Simulation summary

1. Ag3Sn2Ge3P6 in I-43m, (211) surface, ending in Ag over 2 Sn, from the bulk band edges: r²SCAN electron affinity 4.7 eV
2. Ge₇Si₂₅(001) surface in P1, 4 Si termination above 4 Si, 4 Si and Ge₂Si₂, from the bulk band edges: HSE electron affinity 4.4 eV
3. CuDyO₈W₂(100) surface in P1̄, half a plane of CuO₂ termination above O, from the bulk band edges: HSE (remark: 4f levels left out) electron affinity 4.3 eV
4. Ba₃S₇Ti₂(101) surface in I4/mmm, half a plane of S termination above TiS, S and Ba, from the bulk band edges: r²SCAN electron affinity 5.3 eV